Simulation summary

At the r2SCAN on HSE06 geometries level, Mg_B-H_i in BN (F-43m) (charge +1, spin 1/2, about Cs symmetry, nucleus: B with 4 N at 1.52 to 1.57 Å, 1.52 Å from the atom with the most spin) (remark: probably depends on the cell's size; in a test radical the isotropic part was over 25% off the all-electron value) shows an isotropic component of the boron-11 hyperfine interaction of -12.4 MHz and an A_dip(¹¹B) (A∥ = A_iso + 2A_dip) of -0.79 MHz.